DFT results

| crystal | space group | system | theory | remark | calculated band gap [eV] |
|---|---|---|---|---|---|
| RbBeCl3 (010) surface | Cmc21 | 13.7 Å thick | HSE12s | - | 6.49 |
| Cd3Hg2Se2S3 | Imm2 | - | HSE06 hybrid DFT | - | 1.09 |
| Zn8AlGa | C2/m | - | HSE06 hybrid DFT | doubtful: it relaxed to a cell whose proportions differ from the given one's by over 8% | 0.00 |
| Mo2IrNiGe2 | P-4m2 | (001) surface, 12.6 Å film | r2SCAN meta-GGA | - | 0.00 |
| CoSb2-type iridium pernitride | - | - | r2SCAN meta-GGA | - | 0.42 |
| Cu2CdHg3Ga2Se8 | C2 | - | vdW-DF-C09 | - | 0.00 |
| Fe5Ni6Ge | Immm | (001) surface, 10.5 Å film | PBEsol+DMFT | - | 0.00 |
| Mg2PtSn | P63/mmc | - | mTASK | - | 0.00 |
| KInTe2 (100) surface | I4/mcm | 4.3 Å thick | DFT (PBEsol) | - | 2.10 |
| HfUN2 | P4/mmm | - | HISS | - | 0.00 |
| Sr3MgPd3 | Cmcm | - | r²SCAN+SOC | - | 0.00 |
| TlNi3O6 (010) surface | C2/m | 16.9 Å thick | PBEsol+DMFT | - | 0.00 |
| MgPd3Cu2 | - | (10-10) film, about 7 Å thick ({211} on the underlying cubic axes) | DFT (PBEsol) | - | 0.00 |
| Zr2CoSi (010) surface | Pmc21 | 10.6 Å thick | HSE06 hybrid DFT | - | 0.00 |
| Ba2MgAu6Si | R-3m | - | DFT-LDA | - | 0.00 |
| KPdH | Cmcm | (100) surface, 8.2 Å film | HISS+SOC | - | 1.58 |
| MgRuNiGa (110) surface | F-43m | 10.5 Å thick | HISS | - | 0.00 |
| NiAs-type titanium monosulfide (11-20) surface | - | 14.4 Å thick | HSE06 hybrid DFT | - | 0.00 |
| CoPt3Al4 | R3 | - | r2SCAN meta-GGA | - | 0.00 |
| KAuCl2 | C2/m | (100) surface, 12.2 Å film | HSE06 hybrid DFT | - | 4.94 |
| BaSrIn | F-43m | - | HSE03 | - | 0.00 |
| Mg2ZnS2Se (100) surface | Cmc21 | 17.9 Å thick | r2SCAN meta-GGA | - | 3.40 |
| CaLaAl2Si2 | C2/m | - | HSE06 hybrid DFT | - | 0.00 |
| MgCd2Zn3S6 | P31m | - | evGW0@PBEsol | - | 3.15 |
| CaNi3Sb2 (100) surface | C2/m | 7.1 Å thick | HSE06 hybrid DFT | - | 0.00 |
| W2Al5 (100) surface | P4/mbm | 4.6 Å thick | HISS | - | 0.00 |
| CrIr2Zn (110) surface | P4/mmm | 3.8 Å thick | vdW-DF-cx | - | 0.00 |
| calcium peroxide (CaO2) | - | (001)-oriented film, ca. 14 Å thick, outermost calcium exchanged for magnesium | HISS | - | 4.74 |
| LaZnGe | I-4m2 | - | SOGGA | - | 0.00 |
| HgZn4S4Se | Imm2 | - | PBEsol+D3(BJ) | - | 1.20 |
| Mg2Cd2S3Te | P3m1 | - | HSE06 hybrid DFT | - | 1.05 |
| BaAu2Sn2 (100) surface | P4/nmm | 9.5 Å thick | r2SCAN meta-GGA | - | 0.00 |